First-principles data

## free-standing (001) slab of monoclinic (P21/c) Hf<sub>0.5</sub>Zr<sub>0.5</sub>O<sub>2</sub> with 6 cation layers, Hf and Zr on alternating planes, 2×1 lateral cell, bare faces, 1 Ca_Hf + 1 V_O in each 53 Å² cell, dopants in the first subsurface cation plane of the face that had the lower vacuum level prior to doping
r²SCAN+rVV10 results
remark: not checked against measurements
mean effective coordination number of Ca: 5.0
mean bond length of Ca: 2.288 Å
mean Bader charge of Ca: 1.59 e
shortest distance from Ca to O vacancy: 2.26 Å
mean change in the bond vectors far from the dopants: 0.04 Å